Task: estimate the r²SCAN result for BiOsSe (space group No. 14).
Answer: electron effective mass 0.55 m_0

Q: What does r²SCAN give for Sr3Nb2O8 (space group R-3m)?
A: The electron effective mass mn* (density of states) is 0.46 m_0, the effective DOS Nc (T = 300 K) is 7.8e+18 cm⁻³, the splitting between the lowest and second-lowest conduction bands is 0.43 eV, the mh* is 3.0 m_0, the hole density-of-states effective mass is 9.6 m_0 and the effective density of states for holes at room temperature is 7.5e+20 cm⁻³.

Q: What does r2SCAN+rVV10 give for Ta2NbTe2S4 (space group No. 156)?
A: The enthalpy of formation is -0.93 eV per atom.

Task: estimate the HSE result for NaCm2F8 (space group C2/m).
Answer: theoretical energy gap for one spin direction 7.60 eV

Q: What does r²SCAN give for Cu5Au4 (space group No. 139)?
A: The reflectivity at 450 nm is 50 %, the reflectivity at 550 nm is 63 %, the reflectivity at 633 nm is 69 % and the reflectivity at 650 nm is 71 %.

Task: estimate the r²SCAN result for La3CuAg (space group No. 63).
Answer: enthalpy of formation -0.14 eV per atom

Q: What does r²SCAN give for Zr6NbAu (space group No. 139)?
A: The L* value is 83, the CIELAB a* is 0.00, the CIE 1976 b* coordinate is 5 and the CIELAB chroma is 5.

Task: estimate the r²SCAN result for La2NiPt3Ge4 (space group No. 115).
Answer: average Bader volume per La atom 20.9 Å^3, average Bader volume per Ni atom 15.0 Å^3, average Bader volume per Pt atom 23.0 Å^3 and average Bader volume per Ge atom 16.0 Å^3

Task: estimate the r²SCAN result for Sc11Mg13 (space group Cmmm).
Answer: spontaneous magnetization 0.012 T and spin polarization P at the Fermi energy 0.0 %

Q: What does r²SCAN give for Ca3CuGa3 (space group C2/m)?
A: The n(Cu 3d) per atom summed over filled states is 9.7, the DOS-weighted average of E − EF over occupied Cu 3d states is -3.14 eV, the n(Ga 4s) per atom summed over filled states is 1.5, the DOS-weighted average of E − EF over occupied Ga 4s states is -6.03 eV, the n(Ga 4p) per atom summed over filled states is 2.9 and the DOS-weighted average of E − EF over occupied Ga 4p states is -1.74 eV.

Task: estimate the r²SCAN result for V6MnFe (space group I4/mmm).
Answer: n(V 3d) per atom summed over filled states 4.0, DOS-weighted average of E − EF over occupied V 3d states -1.56 eV, n(Mn 3d) per atom summed over filled states 5.9, DOS-weighted average of E − EF over occupied Mn 3d states -2.14 eV, n(Fe 3d) per atom summed over filled states 6.8 and DOS-weighted average of E − EF over occupied Fe 3d states -2.55 eV

Q: What does r2SCAN shifted to the HSE06 gap give for KNaSO4 (space group No. 156)?
A: The direct absorption onset at α = 1 μm⁻¹ is 8.30 eV, the theoretical absorption edge offset above Eg is 1.22 eV, the direct absorption onset at α = 10 μm⁻¹ is 9.44 eV, the direct absorption coefficient at 589 nm is 0.00 per μm and the ideal solar cell efficiency for a 0.5 μm thick absorber with direct absorption only is 0.0 %.

Q: What does r²SCAN give for La2FeZnN (space group No. 123)?
A: The Re εr at 633 nm wavelength is -3.8 and the optical dielectric constant (imaginary part, 633 nm) is 13.

Task: estimate the r²SCAN result for Gd2NpN4 (space group No. 55).
Answer: hole effective mass along the a axis 5.0 m_0 and hole effective mass along the b axis 5.3 m_0

Task: estimate the r2SCAN+rVV10 result for BaPbSiS4 (space group P21/m).
Answer: n(Ba 5p) per atom summed over filled states 6.0, centroid of the occupied Ba 5p PDOS (E_VBM = 0) -12.02 eV, n(Pb 6s) per atom summed over filled states 2.0, centroid of the occupied Pb 6s PDOS (E_VBM = 0) -6.39 eV, n(Pb 6p) per atom summed over filled states 1.4 and n(Si 3p) per atom summed over filled states 2.2

Task: estimate the r²SCAN result for MgNi4B (space group No. 191).
Answer: reflectivity at 450 nm 55 %, reflectivity at 550 nm 61 %, reflectivity at 633 nm 62 % and reflectivity at 650 nm 62 %

Task: estimate the r²SCAN result for VPdAu2 (space group No. 11).
Answer: C46 -2.8 GPa

Q: What does r²SCAN give for Y2ScSe3 (space group No. 71)?
A: The average Bader volume per Y atom is 15.9 Å^3, the average Bader volume per Sc atom is 12.2 Å^3 and the average Bader volume per Se atom is 30.9 Å^3.

Task: estimate the r²SCAN result for Tl3Mn2CrS6 (space group C2/m).
Answer: spontaneous magnetization 0.51 T and spin polarization P at the Fermi energy 98 %

Task: estimate the r²SCAN result for Nb3CrB7 (space group No. 63).
Answer: C11 544 GPa, C12 141 GPa, C13 153 GPa, C22 559 GPa, C23 151 GPa and C33 559 GPa

Task: estimate the r2SCAN+rVV10 result for La4As3S (space group No. 65).
Answer: reflectivity at 450 nm 30 %, reflectivity at 550 nm 31 %, reflectivity at 633 nm 31 % and reflectivity at 650 nm 30 %

Task: estimate the r2SCAN+U+rVV10 result for ZnFeI4 (space group No. 82).
Answer: electron effective mass 24.00 m_0

Q: What does r2SCAN+rVV10 give for MgIn12Bi7 (space group No. 148)?
A: The first-neighbor distance r(In–In) is 3.08 Å, the shortest Mg–Bi bond length is 3.14 Å and the shortest In–Bi bond length is 3.15 Å.

Task: estimate the r2SCAN+U+rVV10 result for Fe2RuBr8 (space group No. 12).
Answer: spacing between the uppermost valence band and the next one of like spin 0.20 eV

Task: estimate the HSE result for Ga3AsSe3 (space group No. 8).
Answer: theoretical energy band gap 1.31 eV
Experiment gives Ga2.25As0.75Se2.25 (alloy, sphalerite, F-43m) a band gap of 1.7 eV (conductivity and Hall vs temperature).

Task: estimate the r²SCAN result for Cu2HfS3 (space group C2/m).
Answer: average Bader volume per Cu atom 13.3 Å^3, average Bader volume per Hf atom 12.3 Å^3 and average Bader volume per S atom 24.3 Å^3

Task: estimate the r²SCAN result for FeRhAu2 (space group P4mm).
Answer: unscreened Drude plasma energy 5.71 eV, minimum unscreened ħω_p over polarizations 5.65 eV, plasmonic quality factor −ε1/ε2 at 633 nm 0.35, αs (opaque sample) 32 %, T_lum (film thickness 10 nm) 20 % and spectral width of the hyperbolic regime 0.00 eV

Task: estimate the r²SCAN result for CaScAu2Ga2 (space group No. 164).
Answer: interband contribution to ε2 at 0.5 eV 17, interband contribution to ε2 at 0.75 eV 17, interband contribution to ε2 at 1 eV 15, interband contribution to ε2 at 1.25 eV 11, interband contribution to ε2 at 1.5 eV 15 and interband contribution to ε2 at 2 eV 19

Q: What does r2SCAN+rVV10 give for C10H18CaCl2N2O4 (space group No. 14)?
A: The average Bader volume per Ca atom is 12.2 Å^3, the average Bader volume per C atom is 7.4 Å^3, the average Bader volume per O atom is 17.1 Å^3, the average Bader volume per N atom is 10.3 Å^3, the average Bader volume per H atom is 5.5 Å^3 and the average Bader volume per Cl atom is 34.9 Å^3.

Q: What does r²SCAN give for V2Mn3Ga3 (space group Immm)?
A: The mean imaginary part of the interband dielectric function from 800 to 2500 nm is 29.

Q: What does r²SCAN give for V4InAlN2 (space group No. 187)?
A: The bulk modulus is 161 GPa.

Task: estimate the r²SCAN result for EuFeOSe (space group No. 129).
Answer: average Bader charge of Eu 1.83 e, average Bader charge of Fe 0.64 e, average Bader charge of O -1.33 e and average Bader charge of Se -1.14 e